Calculated properties

crystal  space group  case  theory  result
tetragonal Sr2Ti2Sb2OF2  I4/mmm, #139  -  GGA-PBEsol  density of states within about 0.4 eV of the Fermi level 0.351 states/eV per atom
hexagonal TiCrC  P-62m, #189  N incorporated on the C sublattice (9-fold site), 1 in 9  GGA-PBEsol  density of states within about 0.4 eV of the Fermi level 0.704 states/eV per atom; spin polarisation near the Fermi level -24.49 %; net spin moment of the cell 7.535 μB; largest spin moment on one atom 0.794 μB